- O-precovered Ru(0001) (0.25 ML, hcp sites, 2×2), surface Ru atom (bonded to 9 Ru, and to O of the adsorbate; 1.2 Å below the adsorbate-free surface's top heavy atom) beside intact adsorbed benzaldehyde, adsorption density 0.99 nm⁻²: r²SCAN+rVV10 (remark: a bond of the surface opens) shortest bond length Ru-Ru 2.56 Å, longest bond length Ru-Ru 2.73 Å, bond length Ru-O (to the adsorbate) 2.03 Å